First-principles data

According to DFT-PBEsol, a Zn-on-Bi substitution in Bi₂O₁₂S₃ (C2/c, no. 15) (1 in every 4 substituted) has a total spin moment per cell of 1 Bohr magnetons and a maximum spin magnetic moment on a single atom of 0.158 Bohr magnetons.

At the DFT-r2SCAN level, Cr₄FeIr₄ (Imm2, no. 44) (remark: doubtful: two programs disagree under PBEsol) shows an average volume per atom of 13 Å³ per atom.

At the vdW-DF-cx level, a neutral missing Al atom (site 1 of 3) in ordered In₀.₂₅Al₀.₇₅P (R3m, no. 160) (32-atom simulation cell) shows a calculated maximum bandgap in the neighbourhood of the Fermi energy of 0.833 eV and a calculated occupied-unoccupied gap of 0.000 eV.

According to r2SCAN+rVV10, a Sb-on-S substitution (site 2 of 3) in ordered GaTe₀.₆₂₅S₀.₃₇₅ (P3m1, no. 156) (1 in every 9 substituted) has a substitution energy of 1.5 eV.

At the DFT-HSE06 level, the (110) surface of Hf2CuGa (Fm-3m) (9.2 Å film) shows a DOS within ~0.2 eV of EF of 0.620 states/eV per atom.

According to DFT-HSE06, a (101̄0)-oriented surface of NiPd₂Sb₆ (P3̄1m, no. 162) (5.7 Å slab) (remark: doubtful) has a DOS within ~0.2 eV of EF of 0.362 states/eV per atom.

According to r2SCAN+SOC, a (1 1 0)-oriented surface of ordered Ta₂W₀.₅Mo₂.₅ (P4/mmm, no. 123) (4.5 Å slab) has a workfunction of 4.6 eV.

At the AM05 level, Bi₂GaHf₂TaZr₃ (Amm2, no. 38) shows an E_f of -0.4 eV per atom.

According to DFT-PBEsol, a (1 1 0)-oriented surface of CuMo₄Nb₅ (P4/mmm, no. 123) (9.1 Å slab) has an E_surf of 2.7 J/m^2.

At the DFT-HSE06 level, a neutral W-on-Al antisite (next to 6 Al and 6 V) in V3WAl2C2 (P3m1) (32-atom cell, from the pure elements) (remark: doubtful: it includes the strain energy of another functional's geometry) shows an E_f of 1.4 eV.

According to DFT-PBEsol, As₂CoRh (P2₁/m, no. 11) has an E_f of -0.4 eV per atom.

At the DFT-HSE06 level, a La-on-Sr substitution in GeS₅Sr₄ (I4, no. 79) (1 in every 16 substituted) (remark: doubtful: the cells may differ in a second way, such as a distortion that only some of them made, so their differences needn't come from the stated change) shows a calculated maximum bandgap in the neighbourhood of the Fermi energy of 2.788 eV and a calculated occupied-unoccupied gap of 0.000 eV.